Calculated properties

We ran r2SCAN+rVV10 on a shorted capacitor of wurtzite AlN (0001) between Al(111) electrodes (8 cation planes thick, fcc Al strained to fit the film, abrupt single-domain model, polarized from bottom to top, with one N moved from the film's outermost layer into the electrode at the bottom interface, one per 58 Å², neutral cell, planes counted from the interface that the polarization points away from) (remark: not checked against measurements; an electrode reconstructed) and found that its ΔE_band relative to EF at cation plane no. 7 (defective − defect-free) is -0.04 eV and its ΔE_band relative to EF at cation plane no. 8 (defective − defect-free) is 0.00 eV. When an O atom (bonded to 1 In, 1 Ga and 1 Zn; 3.10 Å from the defect) at interstitial H (charge -1; as H on metal; nearest metals In at 1.8 Å, In at 1.9 Å, Ga at 3.1 Å, Ga at 3.2 Å and Zn at 3.4 Å) in amorphous InGaZnO4 is calculated with HSE06 on r2SCAN geometries (remark: such values missed their lab check; a learned potential made the glass; usually not the lowest form at this charge; includes a lasting rearrangement of the glass; the sign means little, as η is near 1), the C_Q (e²qQ/h) of ¹⁷O is 5.43 MHz. When adsorbed SiH on the (211) surface of rhodium (1.07 nm² cell) is calculated with rev-vdW-DF2 (remark: lies above a mixture of thinner and denser layers in rev-vdW-DF2), the mean reaction energy per adsorbate for forming the adlayer from SiH4(g) and H2(g), at 13.1 nm⁻² is -1.62 eV. We ran HSE06 hybrid DFT on C on Si's site near the interface of nitrided SiO2 on 4H-SiC(11-20) (2.3 Å into the 4H-SiC from interface 2, at a site bonded to 3 C + 1 N) (remark: one site in one model; one charge is only metastable; this method missed its lab check; includes rebonding) and found that its Franck–Condon level for +1 → 0 above the valence band top of 4H-SiC is 1.55 eV, its Franck-Condon shift in the final state of the +1 → 0 charge transition is 1.90 eV and its 1D configuration coordinate offset ΔQ, charge states +1/0 is 3.3 amu^½ Å. We ran r2SCAN+rVV10 on wurtzite AlN with zirconium substituted on 6.25% of cation sites and a compensating cation-vacancy concentration of 2.08% of cation sites ((0001) film at 0% biaxial strain, one quasi-random Al44Zr3N48 cell, single domain) (remark: not checked against measurements) and found that its elastic constant C11 is 369 GPa, its elastic constant C12 is 143 GPa, its elastic constant C13 is 112 GPa, its elastic constant C33 is 319 GPa and its elastic constant C44 is 114 GPa. When an isolated neutral Se–Hg atom pair (lowest electronic state found, relative to the separate atoms) is calculated with scalar-relativistic LDA (remark: not checked against measurements), the two-body interaction energy at 1.4 Å separation is 34.20 eV, the two-body interaction energy at 1.5 Å separation is 21.10 eV, the two-body interaction energy at 1.6 Å separation is 12.61 eV, the two-body interaction energy at 1.8 Å separation is 3.613 eV, the two-body interaction energy at 2 Å separation is 0.092 eV and the two-body interaction energy at 2.2 Å separation is -1.015 eV. We ran ωB97M-V//ωB97X-D3(BJ) on gaseous GaMe(NH2) (name: amido(methyl)gallium) and found that its ΔE_relax (cation, neutral geometry → cation geometry) is -1.26 eV and its energy of the optimised anion relative to the vertically formed anion is -0.39 eV. We ran HSE06 hybrid DFT on a Si atom (bonded to 3 N at 1.75 to 1.77 Å and 1 Si at 2.46 Å; 1.8 Å from the defect's centre; 2.2 Å into the amorphous Si3N4 from the interface at the Ga face (0001) of GaN) at an N vacancy (charge +1; 1.5 Å into the amorphous Si3N4 from the interface at the Ga face (0001) of GaN) in a stack of GaN/Si3N4 heterostructure formed on the polar surfaces of GaN (remark: one small model of the interface; a bond of the stack has broken) and found that its IAO atomic charge of silicon in the electronic ground state is 1.20 e. When gaseous vtms (10 Pa in 100 Pa of N2, vtms: vinyltrimethylsilane, SiC5H12) is calculated with unimolecular rate theory on CCSD(T)//PBE0-D3(BJ) (remark: the same calculation in ωB97M-V missed its lab check on main-group rates; faster routes may be missing), the log10(k_max / s⁻¹) for total one-step unimolecular decomposition at 100 °C, with k_max an upper bound is -33.8, the log10(k_max / s⁻¹) for total one-step unimolecular decomposition at 200 °C, with k_max an upper bound is -22.7, the log10(k_max / s⁻¹) for total one-step unimolecular decomposition at 300 °C, with k_max an upper bound is -15.4, the log10(k_max / s⁻¹) for total one-step unimolecular decomposition at 400 °C, with k_max an upper bound is -10.4 and the lower-limit temperature for total one-step unimolecular decomposition at 0.01 s⁻¹ is 675 °C. We ran PBE0-D3(BJ)//ωB97X-D3(BJ) on the dissociative attachment process e + RhBr(CO)2 → Br + Rh(CO)2⁻ in the gas phase (remark: not checked against measurements) and found that its thermochemical threshold at 0 K is 1.18 eV. We ran HSE06 on r2SCAN+rVV10 geometries on tetragonal P42/nmc ZrO2 with Ga substituting 6.25% of the cation sites and charge-compensating vacancies on 1.56% of the O sites (clamped to the polar phase's (001) plane at -3% biaxial strain, in its own lowest orientation, one quasi-random Zr30Ga2O63 cell) (remark: not checked against measurements) and found that its computed band-gap energy (counting any defect levels) is 5.40 eV. When a Zn atom (bonded to 4 O; 3.42 Å from the defect) at interstitial H (charge -1; as a hydroxyl; nearest metals Zn at 2.4 Å, Ga at 2.4 Å, Zn at 2.6 Å, Ga at 2.9 Å and Zn at 3.2 Å) in In-Ga-Zn oxide (amorphous, 1:3:6 metal atomic ratio) is calculated with r2SCAN meta-GGA (remark: such values missed their lab check; a learned potential made the glass; it may ionize in a larger cell; metals trap two of the electrons, and in HSE06 such forms are almost never as stable as charge +1; the sign means little, as η is near 1), the ⁶⁷Zn NMR quadrupolar coupling parameter C_Q is -19.3 MHz and the asymmetry parameter η of the electric field gradient tensor is 0.91. We ran harmonic transition-state theory on r2SCAN+rVV10//rev-vdW-DF2 on the reaction HCOOH* → HCO* + OH* on Ru(0001) precovered with 1.3 (EtCp) per nm² (1.59 nm² cell) (remark: the same calculation in rev-vdW-DF2 missed its lab check on clean surfaces' barriers; an adsorbed state may be short-lived) and found that its base-10 logarithm of the per-site reverse rate constant in s⁻¹ at 300 °C and unit coverages is 4.0. When W_i diffusion in zinc-blende carborundum (path: the lowest for long-range travel, charge +1) is calculated with r2SCAN meta-GGA (remark: not checked against measurements), the lowest eigenvalue of the saddle-point elastic dipole tensor relative to the orientation-averaged ground state (positive for lattice expansion) is -6.4 eV, the second-largest eigenvalue of the migration dipole tensor P_sad − ⟨Pgs⟩, ground state averaged over its orientations, positive sign for dilation is -5.9 eV and the highest principal value of the activation elastic dipole tensor (saddle point minus orientation-averaged ground state, positive for expansion) is 1.4 eV. When the net reaction Mo(CH2CHCH2)4(gas) + 8 O3(gas) → Mo(solid) + 12 CO2(gas) + 10 H2(gas) is calculated with r2SCAN+rVV10//rev-vdW-DF2 (remark: this method missed its lab check, putting depositions too far uphill), the E_elec(products) − E_elec(reactants) is -61.00 eV, the ΔG_rxn (200 °C, each gas at 1 bar) is -70.39 eV, the ΔG_rxn (300 °C, each gas at 1 bar) is -72.05 eV and the ΔG_rxn (400 °C, each gas at 1 bar) is -73.71 eV. When an O atom (bonded to 1 In, 1 Ga and 2 Zn; 2.89 Å from the defect) at an O vacancy holding two H (charge +2; as one H on metal and a hydroxyl; the missing O was bonded to 4 In; nearest metals In at 2.1 Å, In at 2.3 Å, In at 2.6 Å, In at 2.6 Å and In at 3.3 Å) in In-Ga-Zn oxide (amorphous, 4:2:3 metal atomic ratio) is calculated with r2SCAN meta-GGA (remark: not checked against measurements; a learned potential made the glass; without the cell's charged background, about 0.2 eV higher per unit of positive charge; with the core hole its sign may differ), the initial-state O 1s core-level binding energy shift relative to the O average in the defect-free film is -0.02 eV and the initial-state chemical shift of the O 1s XPS binding energy from the same atom's defect-free value is 0.14 eV. We ran ωB97X-D3(BJ) (ωB97X-V for some structures) on the reactant complex of the gas-phase oxidative addition Ru(C6H6) + NH3 → RuH(C6H6)(NH2) (triplet) and found that its relative entropy at 298 K and 1 bar (vs. separated reactants) is -104.1 J/(mol K). When O-site C neighboring O-site C in quartz (silicon(IV) oxide) [P3221, #154] (charge 0, atom: C with 1 C at 1.39 Å and 2 Si at 1.86 to 1.89 Å, part of the defect) is calculated with HSE06 ΔSCF on r2SCAN geometries (remark: such values missed their lab check), the ΔEB(C 1s) relative to C_Si (q = 0) is -7.99 eV. We ran r2SCAN+rVV10//rev-vdW-DF2 on the reaction Mo(cyclo[CCHCHCHCH])(Cp)* → Mo(Cp)* + cyclo[CCHCHCHCH]* on Si-terminated tetragonal MoSi2(112) (remark: the same calculation in rev-vdW-DF2 missed its lab check) and found that its barrier height from the adsorbed reactant to the transition state is 0.55 eV. When an O atom (bonded to 2 Ga and 1 Zn; 2.90 Å from the defect) at interstitial H (charge +1; as a hydroxyl; nearest metals Ga at 2.2 Å, Ga at 2.5 Å, Ga at 2.7 Å, In at 2.8 Å and Ga at 3.3 Å) in In-Ga-Zn oxide (amorphous, 2:2:1 metal atomic ratio) is calculated with LAK on r2SCAN geometries (remark: such values missed their lab check; a learned potential made the glass), the C_Q (e²qQ/h) of ¹⁷O is 5.15 MHz. When the surface reaction SiHCl2* → SiCl2* + H* on the Si-terminated PtSi(011) surface (axes b < a < c) is calculated with harmonic transition-state theory on RPBE//rev-vdW-DF2, the log10 of the forward rate constant in s⁻¹ at 200 °C is 4.9, the log10 of the forward rate constant in s⁻¹ at 300 °C is 6.3, the log10 of the forward rate constant in s⁻¹ at 400 °C is 7.3 and the base-10 logarithm of the per-site reverse rate constant in s⁻¹ at 300 °C and unit coverages is 5.2. When the gas-phase dissociative electron attachment e⁻ + SiH2Et → SiH2 + C2H5⁻ is calculated with CCSD(T)//ωB97X-D3(BJ) (remark: not checked against measurements), the thermochemical threshold at 0 K is 2.79 eV. When a C atom (bonded to H, 2 C and Ga; one of 3 alike) of gaseous triisopropylgallium (Ga(iPr)3) (isolated molecule) is calculated with r2SCAN on r2SCAN+rVV10 geometries, the C Bader charge (ground state) is -0.23 e and the final-state partial charge on C from Bader analysis, including the charge of the core hole is -1.12 e. We ran rev-vdW-DF2 on r2SCAN+rVV10 geometries on one He atom in amorphous Al3O3N (at one cell's bottleneck, in a ring of 5 Al, 1 N and 4 O atoms, centred 0.96 Å from the nearest atom of the undisturbed glass, closest contact He to Al 2.10 Å) (remark: not checked against measurements; a learned potential made the glass; bonds of the glass change) and found that its Ea for permeation (highest transition state on the easiest route through the glass vs. the free gas) is 1.46 eV and its migration energy Em (deepest site to the peak of the lowest-barrier path across the glass) is 0.95 eV.